Simulation summary

r2SCAN+rVV10 predicts that a Sr atom occupying a Ba lattice site in barium manganese nitride (Ba₃MnN₃) in P6₃/m, #176 (1 in 12) (remark: doubtful: the cells may be in different spin or electronic states, so their differences needn't come from the stated change) has a near-Fermi-level density of states (DOS, window half-width ≈ 0.4 eV) of 0.378 states/eV per atom, a degree of spin polarisation around E_F of 61.67 %, a total magnetization of the cell of 4.099 Bohr magnetons and a largest single-site spin moment (m_max) of 1.127 Bohr magnetons.
SOGGA predicts that ScZr2PdCu2Al3 in Amm2 has a near-Fermi-level density of states (DOS, window half-width ≈ 0.4 eV) of 0.668 states/eV per atom.